Compound, System, Theory, Remark, Result
amorphous InGaZnO4 generated with a cooling rate of 270 K/ps, "10 O atoms (those within 4 Å of the defect) at an O vacancy holding one H (charge -1; as H on metal; the missing O was bonded to 2 In and 2 Zn; nearest metals Zn at 1.7 Å, Zn at 1.9 Å, In at 2.7 Å, In at 2.7 Å and Ga at 3.2 Å)", r2SCAN meta-GGA, "not checked against measurements; a learned potential made the glass; metals trap two of the electrons, and in HSE06 such forms are almost never as stable as charge +1; includes a lasting rearrangement of the glass; without the cell's charged background, about 0.2 eV higher per unit of positive charge", initial-state ⟨E_B(defect) − E_B(no defect)⟩ for the O 1s level of the same atoms 0.21 eV
a-InGaZnO (In:Ga:Zn = 2:1:2), "11 O atoms (those within 4 Å of the defect) at an O vacancy (charge 0; the missing O was bonded to 3 In; nearest metals In at 1.8 Å, In at 1.9 Å, In at 2.5 Å, In at 3.2 Å and Zn at 3.5 Å)", r2SCAN meta-GGA, not checked against measurements; a learned potential made the glass, initial-state ⟨E_B(defect) − E_B(no defect)⟩ for the O 1s level of the same atoms 0.02 eV
non-crystalline Ga-Zn oxide of metal composition Ga:Zn = 1:5, "10 O atoms (those within 4 Å of the defect) at interstitial H (charge -1; as H on metal; nearest metals Zn at 1.7 Å, Zn at 2.0 Å, Zn at 2.2 Å, Zn at 3.0 Å and Ga at 3.2 Å)", r2SCAN meta-GGA, "not checked against measurements; a learned potential made the glass; usually not the lowest form at this charge; without the cell's charged background, about 0.2 eV higher per unit of positive charge", initial-state ⟨E_B(defect) − E_B(no defect)⟩ for the O 1s level of the same atoms -0.23 eV
amorphous In-Ga-Zn oxide (In:Ga:Zn = 2:1:1), "12 O atoms (those within 4 Å of the defect) at an O vacancy (charge 0; the missing O was bonded to 2 In, 1 Ga and 1 Zn; nearest metals Ga at 1.7 Å, In at 2.0 Å, In at 2.2 Å, Zn at 2.2 Å and Zn at 3.1 Å)", r2SCAN meta-GGA, not checked against measurements; a learned potential made the glass; it may ionize in a larger cell, initial-state ⟨E_B(defect) − E_B(no defect)⟩ for the O 1s level of the same atoms 0.11 eV
a-InGaZnO (In:Ga:Zn = 5:1:6), "12 O atoms (those within 4 Å of the defect) at an O vacancy (charge +2; the missing O was bonded to 2 In and 1 Ga; nearest metals In at 2.2 Å, Ga at 2.5 Å, Zn at 3.2 Å, Zn at 3.3 Å and In at 3.3 Å)", r2SCAN meta-GGA, "not checked against measurements; a learned potential made the glass; includes a lasting rearrangement of the glass; without the cell's charged background, about 0.2 eV higher per unit of positive charge", initial-state ⟨E_B(defect) − E_B(no defect)⟩ for the O 1s level of the same atoms -0.14 eV
a-InGaZnO (In:Ga:Zn = 3:1:2), "11 non-hydroxyl O atoms (those within 4 Å of the defect) at interstitial H (charge -1; as a hydroxyl; nearest metals Ga at 2.4 Å, In at 2.6 Å, In at 2.7 Å, Zn at 3.3 Å and In at 3.6 Å)", r2SCAN meta-GGA, "not checked against measurements; a learned potential made the glass; it may ionize in a larger cell; metals trap two of the electrons, and in HSE06 such forms are almost never as stable as charge +1; without the cell's charged background, about 0.2 eV higher per unit of positive charge", initial-state ⟨E_B(defect) − E_B(no defect)⟩ for the O 1s level of the same atoms 0.00 eV
amorphous SiO2 capacitor with TiN(001) electrodes and 1.7 excess O atoms per nm², model's 8 O atoms bonded to two Si and one Ti in the amorphous SiO2 in a stack, PBEsol on r2SCAN geometries, atoms' shifts narrowly missed their lab check; one small model of the interface; the shift's zero is unsure by a few tenths of an eV, "average initial-state O 1s core-level shift relative to the mean line in amorphous SiO2 3 to 5.5 Å from the metal 0.65 eV; minimum initial-state O 1s core-level shift relative to the mean line in amorphous SiO2 3 to 5.5 Å from the metal 0.39 eV; maximum initial-state contribution to the O 1s binding-energy shift, measured from the mean line 3 to 5.5 Å into the amorphous SiO2 from the metal 1.22 eV"
a-InGaZnO (In:Ga:Zn = 1:1:4), "14 O atoms (those within 4 Å of the defect) at an O vacancy holding one H (charge +1; as H on metal; the missing O was bonded to 4 Zn; nearest metals Zn at 1.9 Å, Zn at 2.1 Å, Zn at 2.4 Å, Zn at 2.8 Å and Zn at 2.9 Å)", r2SCAN meta-GGA, "not checked against measurements; a learned potential made the glass; without the cell's charged background, about 0.2 eV higher per unit of positive charge", initial-state ⟨E_B(defect) − E_B(no defect)⟩ for the O 1s level of the same atoms 0.06 eV